{"formula": "bare, unpassivated (110) RuAl", "case": "surface Ru atom (bonded to 6 Al and 4 Ru, and to C of the adsorbate; 0.1 Å above the adsorbate-free surface's top heavy atom; one of 2 alike) beside reacted Co(CO)3(NO) (split into C2CoNO3 (on Al and Ru) and CO (on Ru)), surface coverage 1.00 nm⁻²", "xc": "PBEsol ΔSCF on r2SCAN+rVV10 geometries", "remark": "its lab check passed, but had no case like this; other products may be lower", "core-level Ru 3d5/2 binding-energy shift (relative to the substrate's own line) [eV]": 0.36}